Simulation summary

[ωB97X-D3(BJ)] reactant complex (RC) for TaF₅ + CH₃CH(CH₃)OH → Ta(CH₃CH(CH₃)O)F₄ + HF (protolysis, gas phase), singlet state: scissile Ta–F bond distance = 1.89 Å, Mayer bond order of the Ta–F bond broken in the reaction = 0.97, scissile H–O bond distance = 0.97 Å, Mayer bond order of the H–O bond broken in the reaction = 0.93, r_Ta–O (bond formed during the reaction) = 2.22 Å, Ta-O Mayer bond order (bond formed by the reaction) = 0.39
[ωB97X-D3(BJ)] encounter complex for gas-phase conversion of MoO₂F₂ and Al(CH₃)₃ into MoO₂(CH₃)F and Al(CH₃)₂F by ligand exchange, singlet state: scissile Mo–F bond distance = 1.84 Å, Mayer bond order of the Mo–F bond broken in the reaction = 0.88, scissile Al–C bond distance = 2.06 Å, Mayer bond order of the Al–C bond broken in the reaction = 0.66, r_Mo–C (bond formed during the reaction) = 2.57 Å, Mo-C Mayer bond order (bond formed by the reaction) = 0.45
[HSE06] o-HfO₂ in Pca2₁, orthorhombic, Feᵢ diffusion, path: the lowest for long-range travel along one line, charge 0 (remark: not checked against measurements): migration energy barrier = 1.58 eV, activation volume for migration (positive when the barrier increases with pressure) = 2.4 Å³
[RPBE on rescaled r2SCAN geometries] PtAl in P213, free-standing 0.69 nm thick (110) film, 12 atomic layers, both faces Al-terminated and cut 0.65 Å above the next Al/Pt layer, 300 K, current along [1-10] (remark: not checked against measurements): Sharvin conductance per unit width = 5.17 G₀/nm, specific ballistic conductance Gb/A = 0.573 ×10¹⁵ S/m², specific ballistic conductance (G/A) divided by its bulk value = 2.54, conductivity ratio σ/σ_bulk assuming equal, constant relaxation times = 1.84
[r2SCAN+rVV10] Sn-doped anatase TiO₂ (2 Sn replacing Ti per 8 f.u.), single SQS, zero stress, space group C2/m, ideal anatase axes with a ≤ b (remark: this method missed its lab check): soft-mode frequency (E ∥ a) = 135 cm^-1, b-axis soft-mode frequency = 57 cm^-1, soft TO mode frequency for E ∥ c = 318 cm^-1, ratio of the soft-mode dielectric strength to the ionic permittivity along a = 0.53, soft-mode share of the b-axis lattice permittivity = 0.13, relative contribution of the soft mode to the lattice dielectric constant along c = 0.41
[ωB97M-V//ωB97X-D3(BJ)] gas-phase dissociative ionization e⁻ + Zr(NHMe)(OMe)3 → Zr(NHMe)(OMe)2 + OCH3⁺ (rearranged) + 2 e⁻ (remark: not checked against measurements): thermodynamic threshold energy at 0 K = 11.99 eV
[DD-r2SCAN] alpha-Al₂O₃, Ru_Al, M_tot = 1 μ_B at q = -4, M_tot = 0 μ_B at q = -5 (remark: one charge is never the lowest (negative U); an unsure charge correction; such barriers missed their lab check, and real ones can be far lower): classical barrier for electron capture at charge state -4 (configuration-coordinate diagram) = 0.00 eV, Marcus electron-capture barrier, q = -4 = 0.00 eV
[r2SCAN + Boltzmann transport] fcc Cu(111) with a flat, clean surface, primitive surface cell (remark: this method missed its lab check): diffuse scattering fraction 1 - p (0 for specular scattering) = 0.197, dρ/d(1/t) per surface in the thick-film limit = 2.30 μΩ cm nm, surface diffuseness 1 − p of the unrelaxed structure (0 = fully specular) = 0.197, resistivity increase due to surface scattering times film thickness, per surface, for thick films with specularity set to zero = 11.66 μΩ cm nm
[PBEsol ΔSCF on r2SCAN+rVV10 geometries] (0001) face of ruthenium with 25% of its hcp hollows filled by oxygen in a 2×2 superstructure, F atom (bonded to Ru of the surface) of reacted NF3 (split into FN (on Ru) and 2 × F (on Ru)), coverage = 0.99/nm2 (remark: its lab check passed, but had no case like this; other products may be lower): BE(F 1s) relative to the Fermi edge with single-line experimental calibration = 682.14 eV
[r2SCAN+rVV10 with HSE06 band edges] 2H-MoS2 in P63/mmc, La on Mo's site (remark: this method missed its lab check): maximum stable charge state, q_max = 0.00 e
[HSE06 (partly with r2SCAN force constants) + T-matrix and Boltzmann transport] cubic InP in F4̄3m, cubic, Hf_In, 1E20 defects/cc, defect charge +1, free-carrier scattering off (remark: the same calculation in r2SCAN missed its lab check on dopants that give free carriers; the defect's scattering is probably a little low): drop in κ_lat at T = 300 K = 54 %, additional thermal resistivity at 300 K = 16 m K/kW
[HSE06 on r2SCAN+rVV10 geometries] wurtzite GaN with Y on 8.33% of the cation sites, (0001) film at 0% biaxial strain, one quasi-random Ga44Y4N48 cell, uniform polarization reversal through the layered hexagonal structure: computed Eg (at the transition state) = 3.08 eV
[r²SCAN] LaRe2Si2 in Imma, r2SCAN structure, axes a < b < c: product of bulk resistivity and electron mean free path for current along a, with constant mean free path = 21.9 ×10⁻¹⁶ Ω m², b-axis ρ₀λ figure of merit in the constant-mean-free-path approximation = 27.4 ×10⁻¹⁶ Ω m², resistivity–mean free path product for transport along c, constant-λ approximation = 104 ×10⁻¹⁶ Ω m², ρ0λ from the directionally averaged conductivity in the constant-mean-free-path approximation = 32.7 ×10⁻¹⁶ Ω m²
[ωB97M-V/SMD//B3LYP-D4] first transition state in the aqueous cleavage of the Ge-O bond of Ge(OH)3-OH by HF, 3 further explicit waters, etchant at 1 mol/L, associative path; at this point: Ge-F forms and 2 H transfers: Ge-O WBO (bond to leaving group) = 0.74, partial charge on the central Ge from IAO population analysis = 1.76 e, leaving O atom charge (IAO) = -0.89 e, Wiberg index of the developing Ge···F bond = 0.16
[DLPNO-CCSD(T)/CBS//B3LYP-D4 plus ωB97M-V/SMD solvation with no outer waters] [Sn(H₂O)₅]²⁺ + C₂H₃N₃ = [Sn(C₂H₃N₃)(H₂O)₃]²⁺ + 2 H₂O (aqueous), ligand, in any protonation state: 1,2,4-triazole (remark: the same calculation in ωB97M-V/SMD missed its lab check; the method's mean absolute error on like measurements is 9.5 log units): base-10 logarithm of the binding constant K at 25 °C = 2.5
[r²SCAN] InGaZnO₄ in the amorphous phase, 11 O atoms (those within 4 Å of the defect) at an O vacancy (charge 0; the missing O was bonded to 2 Ga and 1 Zn; nearest metals Ga at 1.1 Å, Zn at 2.1 Å, Ga at 2.8 Å, Ga at 3.0 Å and Ga at 3.2 Å) (remark: not checked against measurements; a learned potential made the glass): average initial-state O 1s BE shift vs. the same atoms in the defect-free cell = 0.03 eV
[rev-vdW-DF2] loss of one H atom from adsorbed CH₂NH₂ to the Co(0001) surface, leaving CHNH₂* and H*: dTS(C-H), breaking bond = 1.66 Å, imaginary frequency of the transition state (magnitude, rigid slab) = 827 cm^-1, Bader charge on the adsorbate in the transition state (net) = -0.34 e, ΔE_ZPE‡ for the forward reaction = -0.12 eV
[r2SCAN + SOC] monoclinic Pd₇Se₂ in P2₁/c, monoclinic, geometry optimized at the r²SCAN level, axis convention b < a < c: ρ0λ from the directionally averaged conductivity in the constant-mean-free-path approximation = 26.4 ×10⁻¹⁶ Ω m²
[r2SCAN+rVV10] polar Pca2₁ phase of HfO₂ with 12.5 cat.% Ga and 12.5 cat.% Nb, 0 GPa, one Hf₂₄Ga₄Nb₄O₆₄ quasirandom supercell, spatially uniform +P to −P switching, tetragonal pathway (remark: this method missed its lab check; the tetragonal structure is distorted; real films switch at far lower fields): theoretical intrinsic coercivity from the steepest slope of the polarization-reversal path, forward = 5.9 MV/cm, intrinsic coercive field for backward switching, from the steepest slope of the energy path = 23.1 MV/cm
[r2SCAN+rVV10//rev-vdW-DF2] AlHCl₂* → AlHCl* + Cl* on the Al-terminated RuAl(100) surface (remark: this method puts whole depositions too far uphill): ΔE_rxn (species adsorbed separately) = 0.71 eV
[RPBE-D3//r2SCAN+rVV10] atomic H adsorbed on Si0.5Ge0.5(100)-(2×1), with one H on each dimer atom, adsorbate loading of 0.82 per nm² (remark: not checked against measurements; one random arrangement of the alloy; a bond of the surface opens): adsorption energy, defined as E(adsorbate/surface) − E(surface) − E(free adsorbate) = -1.52 eV, Ead referenced to 0.5 H₂ = 0.77 eV
[scalar-relativistic r2SCAN] pair of neutral Cu and Sb atoms in vacuum, lowest state identified, negative values mean the antimony end is negative: dipole moment function μ(R) at R = 0.7 Å = -1.19 D, dipole moment function μ(R) at R = 0.8 Å = -0.13 D, dipole moment function μ(R) at R = 0.9 Å = -0.86 D, dipole moment function μ(R) at R = 1 Å = -1.67 D, dipole moment function μ(R) at R = 1.1 Å = 0.31 D, dipole moment function μ(R) at R = 1.2 Å = 0.12 D
[PBE0-D3(BJ) on r2SCAN+rVV10 geometries] borosilicate glass with four B to 15 Si (modelled as Si30B8O72), one Ar atom, at one cell's bottleneck, in a ring of 8 Si, 3 B and 11 O atoms, centred 1.92 Å from the nearest atom of the undisturbed glass, closest contact Ar to O 2.67 Å (remark: not checked against measurements; the glass is a bond-switching model): percolation barrier for permeation through the glass, measured from the free gas = 0.99 eV, diffusion barrier (highest point on the lowest-barrier path through the glass, relative to the lowest-energy site) = 1.19 eV
[r2SCAN+rVV10] single Ca adatom on a free-standing h-BN monolayer containing a single B vacancy, adsorption geometry, 71-atom sheet under periodic boundary conditions: absolute HOMO level on the vacuum scale, atom side = -4.39 eV, E_LUMO vs. vacuum level on the side with the atom = -3.90 eV
[rev-vdW-DF2] sublimation 1/2 Sb2Cl10(s) → Cl5Sb(g) (SMILES [Cl][Sb-]1([Cl])([Cl])([Cl])[Cl+][Sb-]([Cl])([Cl])([Cl])([Cl])[Cl+]1), molecular crystal, space group P21/c, Z = 4 in the primitive cell (remark: this method missed its lab check on differences between like compounds; probably too high, as the crystal has no thermal expansion or disorder): entropy of sublimation at 298 K and 1 bar = 187 J/(mol K)
[rev-vdW-DF2] reaction Ir(EtCp)(cod)* → Ir(cyclo[CCH2CH2CHCHCH2CH2CH])(EtCp)* + H* on Ir(111) precovered with 3.7 NH per nm², 1.61 nm² cell, cod: 1,5-cyclooctadiene (remark: this method missed its lab check on clean surfaces' barriers; the search may have missed a lower arrangement of the layer; any barrier to entering the layer is left out): transition-state energy referenced to the vapour-phase reactant = -0.47 eV
[r2SCAN ΔSCF] non-crystalline In–Ga–Zn oxide with [In]:[Ga]:[Zn] = 5:1:6, O atom (neighbours Zn at 1.95 Å (which has 4 O), Zn at 1.98 Å (4 O), Zn at 1.99 Å (3 O), Zn at 2.00 Å (4 O); 2.34 Å from the defect) at an O vacancy (charge 0; the missing O was bonded to 1 In and 3 Zn; nearest metals In at 1.5 Å, Zn at 1.8 Å, Zn at 1.9 Å, Zn at 2.6 Å and Zn at 3.0 Å) (remark: not checked against measurements; a learned potential made the glass): core-electron binding energy shift ΔCEBE of O 1s from the O mean in the defect-free film = 0.38 eV
[harmonic transition-state theory on RPBE//rev-vdW-DF2] CH₃CH₂NHCH₃(ads) → CH₃CHNHCH₃(ads) + H(ads) on Ni-terminated δ-Ni₂Si(100) (axes b < a < c): log₁₀ of the forward rate constant kf (s⁻¹) at 200 °C = 1.7, log₁₀ of the forward rate constant kf (s⁻¹) at 300 °C = 3.7, log₁₀ of the forward rate constant kf (s⁻¹) at 400 °C = 5.1, log10 of the reverse rate constant in s⁻¹ at 300 °C, per site at unit coverages = 8.6, log₁₀ of the surface reaction probability per collision from the gas phase at 300 °C = -8.8
[optB88-vdW//rev-vdW-DF2] Me-amd adsorbed on Si-terminated NiSi2(111), Me-amd: N,N'-dimethylacetamidinate (remark: the same calculation in rev-vdW-DF2 missed its lab check): formation energy relative to CH₄(g), NH₃(g) and H₂(g) = 2.89 eV
[DD-PBE0] oxygen vacancy (V_O) in amorphous indium gallium oxide with In:Ga = 1:1, simulation cell of 180 atoms, sample ID 3, Fermi level at the conduction band bottom, energies vs. ½O₂ (remark: a learned potential made the glass; not checked against measurements; corrected for the glass's own relaxation): E_form (q = +2, most stable site) = 2.57 eV
[ωB97M-V//PBE0-D3(BJ)] gas-phase reaction SiMe3(NC4H8) + H2O → SiMe2(NC4H8)(OH) + CH4, NC4H8: pyrrolidino (remark: not checked against measurements; the barrier from the reactants' complex may be much higher): apparent enthalpy barrier of the single step at 298 K, relative to infinitely separated reactants = 178.9 kJ mol⁻¹, Δ‡G (one step, 298 K, 1 bar, from separated reactants) = 230 kJ mol⁻¹, Δ‡G (one step, 500 K, 1 bar, from separated reactants) = 263 kJ mol⁻¹, Δ‡G (one step, 700 K, 1 bar, from separated reactants) = 296 kJ mol⁻¹
[r²SCAN] amorphous In-Ga oxide (In:Ga = 3:1), O atom (bonded to 4 In; 2.89 Å from the defect) at an O vacancy holding two H (charge 0; as two H on metals; the missing O was bonded to 2 In and 2 Ga; nearest metals Ga at 2.1 Å, In at 2.1 Å, Ga at 2.2 Å, In at 2.5 Å and Ga at 3.3 Å) (remark: such values missed their lab check; a learned potential made the glass): C_Q(¹⁷O) = 1.90 MHz, asymmetry parameter of the nuclear quadrupole interaction = 0.53